Q: What does DD-RSH-CAM give for Ga4Al2P3As3 (P-4m2) (+3% uniaxial strain along [100])?
A: The calculated band gap is 1.84 eV.

Task: estimate the DFT-r2SCAN result for Y6P3TeSe2 (C2/m, no. 12).
Answer: wavenumber of the lowest-lying optical phonon at the Brillouin zone centre (negative if imaginary) 96.05 1/cm

Q: What does DFT-r2SCAN give for Ca2RhLiN (P4/mmm, no. 123) (on the lattice of Ca2RhAgN)?
A: The mean density of states in a window of roughly ±0.2 eV centred on EF is 0.490 states/eV per atom, the direction-averaged ωp is 4.132 eV, the unscreened plasma energy in the basal plane is 2.622 eV, the c-axis Drude plasma frequency is 6.120 eV, the product of resistivity and electron mean free path, averaged over directions is 15.04 10⁻¹⁶ Ω m² and the basal-plane ρλ is 33.30 10⁻¹⁶ Ω m².

Task: estimate the LC-ωPBE result for HfSn2O6 (P-31m) (+2.4% uniaxial strain along [0001]).
Answer: calculated lowest direct bandgap 10.74 eV, elastic strain energy 3.699 meV/atom and stress along the uniaxial loading direction (positive for tension) 4.216 GPa